InP (space group F-43m), Ge on P's site at the In core of the 30° Shockley partial, Burgers vector 1/6⟨112⟩, line along ⟨110⟩, glide plane (111), core structure: glide set, with its core atoms paired along the line, one defect per 16.7 Å of line by r²SCAN (remark: not checked against measurements; includes the potential of a charged line, which depends on the cell) -> transition level above the bulk valence band (+1/-1, at the core) 0.81 eV